Computed values

r2SCAN+rVV10 predicts that a single Pb atom adsorbed on graphene (remark: this method missed its lab check on barriers) has a lowest hopping diffusion barrier of 0.012 eV. r2SCAN gives Ga_i near the a-Al2O3/a-InGaZn4O7 interface (0.2 Å into the amorphous Al2O3 from interface 1, bonded to 4 O at charge +3, bonded to 3 O + 2 Zn at charge +1, Fermi level at the VBM of amorphous InGaZn4O7, against α-Ga) (remark: one site in one model; includes a wider rearrangement of the stack; the defect moves or rebonds away from this site; not converged with the cell's size; its depth differs with its charge; not checked against measurements) an E_form(q = +3) of -4.13 eV. RPBE gives a single Ni adatom at an A step (with a square microfacet) of Ir(111) (remark: the same calculation in r2SCAN+rVV10 missed its lab check on metal adatoms; functionals disagree on its spin) a step-foot adsorption energy, E_ads = E(slab+atom) − E(slab) − E(atom) of -4.445 eV. r2SCAN on HSE06 geometries gives a S substitutional on C next to a missing Si atom in 4H-carborundum (space group P63mc) (4H polytype, charge -1, spin 1/2, on the hexagonal site of C and the quasi-cubic site of Si, about C1 symmetry, nucleus: C with 4 Si at 1.88 to 1.90 Å, 2.9 Å from the atom with the most spin) a net unpaired spin inside the atomic Voronoi polyhedron of 0.040 electrons. r2SCAN ΔSCF on r2SCAN+rVV10 geometries gives a C atom (in C2H5Zn; bonded to 2 H, C and Zn) of the adsorbed product of the step O-H* + ZnEt2 → O-ZnEt* + C2H6 on Si0.5Ge0.5(100) with Si–OH and Ge–H on every dimer, alternating sides along the dimer row (coverage 0.82 × 10¹⁴ cm⁻²) (remark: not checked against measurements; one random arrangement of the alloy; the product may have lower forms) a C 1s chemical shift relative to C bonded to 2 H, C and Zn in gas-phase Zn(C2H5)2 of -0.52 eV, a C 1s core-level binding energy shift, initial-state term, relative to C bonded to 2 H, C and Zn in diethylzinc vapor of 0.79 eV and a final-state (screening) part of the C 1s shift (relative to C bonded to 2 H, C and Zn in gaseous ZnEt2) of -1.31 eV. RPBE at r2SCAN's lattice gives Zr on Sc's site next to interstitial H in cubic Sc2O3 (space group Ia-3) (charge 0, C1 symmetry) a bond length r(H–Zr) at the defect centre (80-site cell, one-point Brillouin-zone sampling) of 2.019 angstrom. LC-ωPBE-D3(BJ)/SMD//B3LYP-D4 predicts that the aqueous etch step in which F⁻ breaks the Si-O bond of Si(OH)2F-OH (3 added explicit waters, c(etchant) = 1 mol/L, along the associative path) (remark: this method missed its lab check) has a Gibbs energy change ΔG for forming the prereaction complex from the separated reactants at 25 °C of 7.7 kJ/mol, a free energy of the adduct intermediate relative to the isolated reactants at 25 °C of 9.2 kJ/mol and a Gibbs free energy of the product complex relative to the separated reactants at 25 °C of 28.1 kJ/mol. rev-vdW-DF2//r2SCAN+rVV10 gives amorphous Si2N2O with 1.7 NH2, 3.4 OH and 3.4 NH per nm², after adsorbing 6.8 HCl per nm² (periodic surface cell, 1.18 nm² in area) (remark: a rebuilt layer, which a real surface needn't reach; one patch of a glass that a learned potential made; the starting surface has a lower form) a vacuum level shift relative to the unmodified surface, referenced to the electrostatic potential deep in the slab of 1.25 eV. r2SCAN predicts that an O atom (bonded to 2 In and 2 Ga; 2.94 Å from the defect) at an O vacancy (charge 0; the missing O was bonded to 2 Ga and 1 Zn; nearest metals Ga at 1.5 Å, Ga at 1.6 Å, Zn at 2.2 Å, Zn at 3.6 Å and Zn at 3.6 Å) in amorphous In-Ga-Zn oxide (In:Ga:Zn = 1:4:1) (remark: not checked against measurements; a learned potential made the glass; with the core hole its sign may differ) has an initial-state O 1s binding energy relative to the average for oxygen in the defect-free film of 0.51 eV and an initial-state O 1s core-level binding energy shift relative to the same atom in the defect-free structure of -0.13 eV. LAK on r2SCAN geometries predicts that a Zn atom (bonded to 4 O; 2.87 Å from the defect) at an O vacancy holding two H (charge 0; as two H on metals; the missing O was bonded to 3 In and 1 Zn; nearest metals In at 2.0 Å, In at 2.1 Å, Zn at 2.5 Å, In at 2.6 Å and Zn at 3.2 Å) in amorphous In-Ga-Zn oxide (In:Ga:Zn = 2:1:3) (remark: such values missed their lab check; a learned potential made the glass; the sign means little, as η is near 1) has a C_Q (e²qQ/h) of ⁶⁷Zn of 25.9 MHz. r2SCAN gives Ni solute at the (11-24)[1-100] symmetrical tilt grain boundary in hcp Ru (one impurity atom per 0.65 nm²) (remark: only its sign was checked against measurements; the host has moments that may be an artifact) a Rice-Wang strengthening energy per solute atom (positive = strengthening, negative = embrittling), solute in its most stable site on either fracture surface of -0.53 eV and a ΔW_sep (solute at its lowest-energy fracture-surface site) of -0.13 J/m². r2SCAN gives boron monoarsenide (space group F-43m) (shear plane (110), shear direction [1-10], remaining stresses zero) a bond distance r_B–As (bond with the largest elongation, shear strain 38.5%) of 2.147 angstrom, a bond distance r_B–As (bond with the largest elongation, shear strain 42%) of 2.160 angstrom, a bond distance r_B–As (bond with the largest elongation, shear strain 45.5%) of 2.175 angstrom and a bond distance r_B–As (bond with the largest elongation, shear strain 49%) of 2.191 angstrom. r2SCAN molecular dynamics predicts that the recoil ejection of TiO from the surface of initially bare TiN(100), then modified (N replaced by 2 O: 5.6 per nm²) (kick along the outward normal to the group TiO as a whole with ligands that it shared with its neighbours, which has 3 Ti-N, 2 Ti-O and 1 O-Ti bonds to the surface and whose Ti lies 1.77 Å below the highest atom, 0.71 nm² cell at 0 K, one trajectory after a recoil of 13.95 eV) has a maximum displacement magnitude among slab atoms when the TiO has just cleared the surface of 0.51 angstrom. ωB97X-D3(BJ) predicts that an intermediate of the gas-phase abstraction WO2Cl2 + GeH3 → WO2Cl + GeH3Cl (doublet, with both the old and the new bonds, off the path) has a W–Cl distance (bond broken in the reaction) of 2.50 angstrom, a Mayer bond order of the reaction's scissile W–Cl bond of 0.47, a Ge–Cl distance (bond formed in the reaction) of 2.25 angstrom and a Mayer bond order of the Ge–Cl bond formed in the reaction of 0.73. HISS gives a V_Si(H)_3 complex in the near-interface region of Si3N4 on Si(001) (located in Si, interface 1 at a distance of 1.2 Å) (remark: one site in one model; shallow levels aren't counted; a nearby site is lower; a lower state of another sort isn't counted; includes a wider rearrangement of the stack; its depth differs with its charge) an equilibrium charge state at EF = E_VBM of Si of 1 e and a q at EF = E_CBM of Si of -1 e. rev-vdW-DF2 predicts that CH3C(CH3)NCHCH adspecies on the Al termination of Ni2Al3(10-11) (remark: this method missed its lab check) has a formation energy (gas-phase references: CH4, NH3, H2) of 3.71 eV. r2SCAN+rVV10 with HSE06 band edges predicts that an O substitutional on Sb in GaAlSb2 (space group P-4m2) (ordered alloy) (remark: this method missed its lab check) has a q_max (stable charge states) of 1 e and a q_min (lowest stable charge state) of -1 e. r2SCAN predicts that a N substitutional on O next to an interstitial H atom in β-gallium sesquioxide (space group C2/m) (3-fold Ga-coordinated O site, mean distance 1.87 Å, total magnetic moment 1 μB for q = +1 and 0 μB for q = 0, metastable configuration for q = 0) (remark: one charge is never the lowest (negative U)) has a mass-weighted displacement ΔQ between charge states +1 and 0 of 1.94 amu^½ Å and a maximum atomic displacement between charge states +1 and 0 of 0.20 angstrom. r2SCAN gives a C substitutional on O next to a Ta substitutional on Hf in hafnium zirconate (space group Pc) (polar orthorhombic phase, Hf and Zr in alternate (001) planes, charge -1, on the O site with 2 Hf at 2.12 to 2.24 Å and 2 Zr at 2.15 to 2.26 Å, atom: Hf with 6 O at 2.12 to 2.27 Å and 1 C at 2.22 Å, 2.2 Å from the defect) a ground-state partial charge on hafnium from Bader analysis of 2.57 e and a Δq_Bader(Hf) relative to the pristine bulk of -0.09 e. rev-vdW-DF2//r2SCAN+rVV10 gives the reaction CH3* + H* → CH4(g) (recombinative desorption) at the two atoms of one dimer (Ge-CH3 and Ge-H) on otherwise Cl-covered Ge(001) with a (2×1) reconstruction (slab model with a 2.56 nm² lateral cell) (remark: r2SCAN+rVV10 missed its lab check on barriers) an activation barrier from the start of the path of 2.09 eV and an Ea,rev (from adsorbed products) of 1.54 eV. PBEsol gives Ba-doped polar orthorhombic Hf0.25Zr0.75O2 (Pca2₁) with Ba on 3.12% of cation sites and charge-compensating vacancies on 1.56% of O sites (no applied stress, one quasirandom Zr24Hf7BaO63 supercell, lowest-energy route found for polarity inversion of 32 f.u., path unconstrained) (remark: not checked against measurements) a polarization reversal barrier of 49.5 meV per formula unit. r2SCAN+rVV10//rev-vdW-DF2 gives AlH(CH3) adsorbed on Al-terminated Al3Ta(110) precovered with 5.7 I per nm² (slab area 1.4 × 10⁻¹⁴ cm² per cell) (remark: the same calculation in rev-vdW-DF2 missed its lab check on clean surfaces; the layer rearranges into a higher form than its reference, and a lower one may exist; an adsorbed state may be short-lived) a formation energy using bulk aluminum and the gas-phase CH4 molecule as references of -0.27 eV and a change in adsorption energy relative to the clean surface (positive = weaker binding) of -0.27 eV. ωB97X-D3(BJ) gives the reactant complex of the gas-phase protolysis Ti(NH2)3F + NH3 → Ti(NH2)4 + HF (singlet) a H–F distance (bond formed in the reaction) of 2.74 angstrom and a Mayer bond order of the H–F bond formed in the reaction of 0.00. r2SCAN predicts that P_Cu substitution at the metastable configuration of the coincidence-site-lattice interface between Al-terminated θ-CuAl2(001) and N-terminated WC-type TaN(0001) (substitutional solute on the Cu sublattice at 2.7 Å from the interfacial plane, 1.08 nm² per solute, 3:15 supercell matching, rotation 15°, in-plane strain in TaN of 0.1% and -3.7%) (remark: not checked against measurements; an idealized interface, with no sites tried inside the TaN; the clean interface may be only metastable; a lower structure may exist) has an impurity segregation energy with respect to a substitutional lattice site in bulk CuAl2 (negative if bound) of -1.10 eV. HSE06 gives a V_Si(H)_2 complex in the near-interface region of Si4O5N2 on Si(001) (located in Si, interface 1 at a distance of 1.0 Å) (remark: one site in one model) an integrated spin density in charge state -2 of 0.00 μ_B. LAK on r2SCAN geometries predicts that an O atom (bonded to 1 Ga and 3 Zn; 3.86 Å from the defect) at interstitial H (charge -1; as H on metal; nearest metals Zn at 1.6 Å, Zn at 1.8 Å, Ga at 2.5 Å, Zn at 3.1 Å and Zn at 3.3 Å) in non-crystalline In–Ga–Zn oxide with [In]:[Ga]:[Zn] = 1:3:6 (remark: such values missed their lab check; a learned potential made the glass; usually not the lowest form at this charge) has a ¹⁷O quadrupolar coupling constant C_Q of -1.75 MHz. HSE06 + transition-state theory with r2SCAN prefactors gives substitutional hydrogen on an oxygen site, H_O, in amorphous gallium tin zinc oxide (Ga:Sn:Zn = 1:2:4) (per-site values, averaged) (remark: a learned potential made the glass; not checked against measurements) a log10 k_hop(100 °C) in s⁻¹, minimum-Ea transfer of H from a metal cation to a lattice oxygen giving OH, charge state +1 of -4.5, a log10 k_hop(250 °C) in s⁻¹, minimum-Ea transfer of H from a metal cation to a lattice oxygen giving OH, charge state +1 of 0.6 and a log10 k_hop(400 °C) in s⁻¹, minimum-Ea transfer of H from a metal cation to a lattice oxygen giving OH, charge state +1 of 3.5. r2SCAN predicts that a Zn atom (bonded to 5 O at 1.98 to 2.12 Å) in amorphous InZnO_x (In/Zn = 2/1) (no defects, quench #5) (remark: such values missed their lab check; a learned potential made the glass) has a C_Q (e²qQ/h) of ⁶⁷Zn of 8.1 MHz and a quadrupole asymmetry parameter η of 0.25. rev-vdW-DF2 predicts that MoO2Cl2 on O-precovered Pt(111) (quarter monolayer, fcc hollows, 2×2 periodicity) (associative (non-dissociative) adsorption at 0.94 nm⁻²) (remark: not checked against measurements; a bond of the surface opens) has a ΔE_ads (negative means binding) of -1.68 eV. r2SCAN predicts that a Zn atom (bonded to 4 O; 3.59 Å from the defect) at an O vacancy holding one H (charge -1; as H on metal; the missing O was bonded to 1 Ga and 2 Zn; nearest metals Zn at 1.5 Å, Ga at 1.6 Å, Zn at 1.9 Å, Ga at 3.2 Å and Zn at 3.2 Å) in amorphous GaZnO_x (Ga/Zn = 1/2) (remark: not checked against measurements; a learned potential made the glass; metals trap two of the electrons, and in HSE06 such forms are almost never as stable as charge +1; without the cell's charged background, about 0.2 eV higher per unit of positive charge; with the core hole its sign may differ) has an initial-state Zn 1s binding energy relative to the average for zinc in the defect-free film of -0.29 eV and an initial-state Zn 1s core-level binding energy shift relative to the same atom in the defect-free structure of 0.01 eV. r2SCAN molecular dynamics gives one impact of a neutral 15 eV Ar atom on Si(100)-(2×1), with one H on each dimer atom (incident along the normal, aimed at a point 0.1 Å from the middle of the widest gap between the top atoms, on a line that passes 1.91 Å from Si 1.2 Å below the top and 0.15 Å from Si 2.5 Å below the top, slab at 0 K, depths below the host's highest atom, negative above it) (remark: one trajectory, not a mean) a kinetic energy of the substrate at t = 490.3 fs of 7.04 eV and a kinetic energy of the substrate at t = 532.1 fs of 4.66 eV. CCSD(T)//ωB97X-D3(BJ) gives gaseous Ti(GeH3)Cl3 (name: trichloro(germyl)titanium) (remark: not checked against measurements) an ionization energy without geometry relaxation of 9.67 eV, an adiabatic ionization energy (rearranged cation) of 8.30 eV, an EA_v of 2.08 eV, an electron affinity (adiabatic) of 2.63 eV and a VDE of the anion of 3.04 eV.